wurtzite GaN, Ru_Ga center, charge -1, spin 2, about Cs symmetry, nucleus: Ga with 4 N at 1.91 to 1.96 Å, 3.22 Å from the atom with the most spin, mean of 4 alike | PBEsol on HSE06 geometries (remark: the ground state is unsure) | CQ(⁶⁹Ga) -9.74 MHz | integrated spin magnetization in the atom's Voronoi volume 0.022 electrons
beta-Ga2O3 (C2/m), Zn_Ga–Ca_Ga center, charge -1, spin 1/2, on the Ga site with 4 O at a mean 1.84 Å and the Ga site with 6 O at a mean 2.00 Å, about C1 symmetry, nucleus: Ga with 4 O at 1.83 to 1.87 Å, 3.38 Å from the atom with the most spin | HSE06 | CQ(⁶⁹Ga) -18.1 MHz | asymmetry of the EFG tensor 0.50 | integrated spin magnetization in the atom's Voronoi volume -0.002 electrons | spin-up minus spin-down s occupation in the atom's PAW sphere -0.001 electrons | p-orbital spin population in the atom's PAW sphere -0.002 electrons | Nd↑ − Nd↓ in the atom's PAW sphere 0.001 electrons
InGaZnO4 (P2/m), Re_Ga center, Ga and Zn ordered in rows, charge +1, spin 3/2, about C1 symmetry, nucleus: Ga with 5 O at 1.85 to 2.21 Å, 3.5 Å from the atom with the most spin | r2SCAN on HSE06 geometries | CQ(⁶⁹Ga) 12.8 MHz | integrated spin magnetization in the atom's Voronoi volume 0.022 electrons
sapphire (Al2O3), Ga_Al–Ga_Al center, charge -1, spin 1/2, about C1 symmetry, nucleus: Ga with 6 O at 1.86 to 2.12 Å, part of the defect, 2.85 Å from the atom with the most spin | HSE06 (remark: this charge is never the stable one) | CQ(⁶⁹Ga) 10.1 MHz | asymmetry of the EFG tensor 0.44 | integrated spin magnetization in the atom's Voronoi volume 0.001 electrons | spin-up minus spin-down s occupation in the atom's PAW sphere 0.001 electrons | p-orbital spin population in the atom's PAW sphere -0.001 electrons | Nd↑ − Nd↓ in the atom's PAW sphere -0.001 electrons